Calculated properties

With DFT-r2SCAN, we obtain for monoclinic C2H2N4O12 (No. 14) (under biaxial strain of +2.4% in the (010) plane) (remark: doubtful) a hole effective mass (harmonic mean over directions) of 5.163 m_e.
Calculations on CO2 (Pa-3) with r2SCAN+D3(BJ) (remark: doubtful) yield a hole effective mass (harmonic mean over directions) of 4.491 m_e.
Calculations on Na3Sr3Sb2Bi (P-62m) with SCAN+rVV10 yield a hole effective mass (harmonic mean over directions) of 0.286 m_e.
With mBEEF, we obtain for monoclinic Te2SeSO8 (No. 8) a hole effective mass (harmonic mean over directions) of 3.457 m_e.
Calculations on K2CaPbI6 (Fm-3m) with DFT (LDA) (remark: doubtful) yield a hole effective mass (harmonic mean over directions) of 1.055 m_e.
Calculations on trigonal PbHgZn2Te4 (No. 156) with DFT-PBEsol yield a hole effective mass (harmonic mean over directions) of 0.484 m_e and a median of the energy distribution of optical transitions of 3.329 eV.
Calculations on orthorhombic CaZn2O3 (No. 59) with vdW-DF3-opt1 (remark: doubtful) yield a hole effective mass (harmonic mean over directions) of 1.298 m_e.
With DFT-r2SCAN, we obtain for orthorhombic Ca8BiSbTe4Br2 (No. 21) a hole effective mass (harmonic mean over directions) of 0.351 m_e.
With HSE06+D3(BJ), we obtain for triclinic C6Al2Cl10N2S4 (No. 2) (0.5 GPa) (remark: doubtful) a hole effective mass (harmonic mean over directions) of 3.304 m_e.
Calculations on Li2InGaSe2Te2 (Aem2) with DFT-PBEsol (remark: doubtful) yield a hole effective mass (harmonic mean over directions) of 0.839 m_e.
With rev-vdW-DF2, we obtain for La2SiBr2 (P-3m1) (remark: doubtful: the gap is so narrow that the bands may be inverted) a hole effective mass (harmonic mean over directions) of 0.931 m_e.
With DFT-PBEsol, we obtain for cubic K2LiGaF6 (No. 225) (5 GPa) (remark: doubtful) a hole effective mass (harmonic mean over directions) of 2.384 m_e.